We ran r2SCAN+rVV10 on the reaction Ga* + F* + Zn(C2H5)2(g) → Ga(C2H5)* + ZnF(C2H5)(g) at the added Ga atom (originally bonded to 6 F) on GaF₃(011̄2) with one added GaF₃ unit (in-plane supercell area: 2.01 nm2) (remark: not checked against measurements) and found that its reaction energy of ligand uptake is -0.78 eV.

When the reaction NiCl2* + PMe3(g) → NiCl2(PMe3)* at the added Ni atom (originally bonded to 3 Ni) on (111) surface of nickel with one adatom (in-plane supercell area: 1.30 nm2) is calculated with RPBE//r2SCAN+rVV10 (remark: not checked against measurements; a state may be metastable), the reaction energy of ligand uptake is -0.72 eV.

We ran HSE06-D3(BJ)//r2SCAN+rVV10 on the reaction Cd(CO)* + CO(g) → Cd(CO)2* at a top Cd atom (originally bonded to 7 F) on CdF₂(111) slab (in-plane supercell area: 1.50 nm2) (remark: not checked against measurements; a state may be metastable) and found that its reaction energy of ligand uptake is 1.85 eV.

When the reaction Hf* + F* + H2(g) → HfH* + HF(g) at a top Hf atom (originally bonded to 6 F) on non-crystalline HfOF₂ (in-plane supercell area: 1.39 nm2) is calculated with ωB97M-V//r2SCAN+rVV10 (remark: not checked against measurements; one site of one small amorphous model), the reaction energy of ligand uptake is 2.16 eV.

We ran r2SCAN+rVV10 on the reaction Zn* + F* + HBr(g) → ZnBr* + HF(g) at the added Zn atom (originally bonded to 5 F) on ZnF₂(110) with one added ZnF₂ unit (in-plane supercell area: 1.65 nm2) (remark: not checked against measurements) and found that its reaction energy of ligand uptake is -0.56 eV.

We ran rev-vdW-DF2//r2SCAN+rVV10 on the reaction Ga(dmae)* + Hdmae(g) → Ga(dmae)2* + H* (on O) (dmae = 2-dimethylaminoethoxide) at a top Ga atom (originally bonded to 3 O) on pristine β-Ga₂O₃(010) (in-plane supercell area: 1.37 nm2) (remark: not checked against measurements; the surface is metastable, as it has a lower form) and found that its reaction energy of ligand uptake is -2.62 eV.

When the reaction Zr(CF3COO)2* + F* + CF3COOH(g) → Zr(CF3COO)3* + HF(g) at a top Zr atom (originally bonded to 6 F; already out on the surface, 6.4 Å from its lattice site) on surface-fluorinated monoclinic ZrO₂(1̄11) (F coverage: 18.0 atoms/nm²) (reconstructed surface, 1.33 nm² cell) is calculated with RPBE//r2SCAN+rVV10 (remark: not checked against measurements; includes a rearrangement of the surface; the surface has many rebuilt forms, and lower ones may exist; the surface is metastable, as it has a lower form), the reaction energy of ligand uptake is 0.50 eV.

When the reaction Pd(CF3COO)* + Cl* + CF3COOH(g) → Pd(CF3COO)2* + HCl(g) at a top Pd atom (originally bonded to 4 Cl) on α-PdCl₂ (110) (in-plane supercell area: 1.55 nm2) is calculated with HSE06-D3(BJ)//r2SCAN+rVV10 (remark: not checked against measurements), the reaction energy of ligand uptake is 0.67 eV.

We ran HSE06-D3(BJ)//r2SCAN+rVV10 on the reaction Ga* + Cl* + CH3COOH(g) → Ga(CH3COO)* + HCl(g) at a top Ga atom (originally bonded to 3 N and 2 Cl) on GaN(0001) with three Cl for every four top Ga atoms (in-plane supercell area: 1.05 nm2) (remark: not checked against measurements; the polar slab has an unscreened field) and found that its reaction energy of ligand uptake is -0.73 eV.

We ran RPBE//r2SCAN+rVV10 on the reaction Ti(tfac)2* + Htfac(g) → Ti(tfac)3* + H* (on O) (tfac = trifluoroacetylacetonate) at a top Ti atom (originally bonded to 5 O) on bare (110) surface of rutile TiO₂ (in-plane supercell area: 1.15 nm2) (remark: not checked against measurements; a state may be metastable; crowded by its periodic images; sensitive to the slab's thickness) and found that its reaction energy of ligand uptake is 0.84 eV.

When the reaction Cu(NMe3)* + NMe3(g) → Cu(NMe3)2* at a top Cu atom (originally bonded to 3 Cl) on CuCl(110) slab (in-plane supercell area: 1.60 nm2) is calculated with ωB97M-V//r2SCAN+rVV10 (remark: not checked against measurements; the whole slab distorted, so it may not be the real surface), the reaction energy of ligand uptake is -0.82 eV.

We ran rev-vdW-DF2//r2SCAN+rVV10 on the reaction Ni(OCH3)* + F* + Si(CH3)3(OCH3)(g) → Ni(OCH3)2* + SiF(CH3)3(g) at a top Ni atom (originally bonded to 5 F) on NiF₂(110) slab (in-plane supercell area: 1.20 nm2) (remark: not checked against measurements) and found that its reaction energy of ligand uptake is -0.46 eV.

We ran HSE06-D3(BJ)//r2SCAN+rVV10 on the reaction Co(NMe2)* + Cl* + HNMe2(g) → Co(NMe2)2* + HCl(g) at the added Co atom (originally bonded to 4 Cl) on CoCl₂(101̄4) with one added CoCl₂ unit (in-plane supercell area: 1.49 nm2) (remark: not checked against measurements) and found that its reaction energy of ligand uptake is 0.60 eV.

When the reaction Sc* + F* + HBr(g) → ScBr* + HF(g) at a top Sc atom (originally bonded to 6 F) on ScF₃(100) surface at a six-coordinate site (in-plane supercell area: 1.62 nm2) is calculated with HSE06-D3(BJ)//r2SCAN+rVV10 (remark: not checked against measurements), the reaction energy of ligand uptake is -0.08 eV.

We ran ωB97M-V//r2SCAN+rVV10 on the reaction Hf(OCH3)2* + F* + Si(CH3)3(OCH3)(g) → Hf(OCH3)3* + SiF(CH3)3(g) at the added Hf atom (originally bonded to 6 F) on HfF4(100) with one added HfF4 unit (1.52 nm² cell) (remark: not checked against measurements) and found that its reaction energy of ligand uptake is -0.29 eV.

When the reaction Sn(C2H5)3* + F* + C2H6(g) → Sn(C2H5)4* + HF(g) at a top Sn atom (originally bonded to 6 F) on SnF₄(001) slab (in-plane supercell area: 1.65 nm2) is calculated with rev-vdW-DF2//r2SCAN+rVV10 (remark: not checked against measurements; a ligand is more a radical than an anion; a state is an ion pair, not a neutral adsorbed molecule; a state may be metastable; its electronic state is in doubt), the reaction energy of ligand uptake is 2.30 eV.